alpha-Nb2C (1 0 1) in Pnma
functional: DFT-r2SCAN
work function Φ: 3.6 eV

Mn6Co5Ge in Pmmm
functional: DFT-r2SCAN
incompressibility: 159 GPa